crystal; system; method; remark; core-level Sb 3d5/2 binding-energy shift (relative to Sb bonded to 3 N in gaseous Sb(NMe2)3) [eV]
(0001) surface of β-Si3N4 with NH2 and NH coverages of 6.0 and 6.0 nm⁻²; "Sb atom (in C4H12N2Sb; bonded to 2 N, and to N of the surface) of the adsorbed product of the step N-H* + Sb(NMe2)3 → N-Sb(NMe2)2* + HNMe2, adsorbate coverage of 0.67 per nm²"; HSE06 ΔSCF on r²SCAN+rVV10 geometries; "not checked against measurements; the product may have lower forms; less sure, as electrons probably drifted into a level that the hole pulls down"; -1.18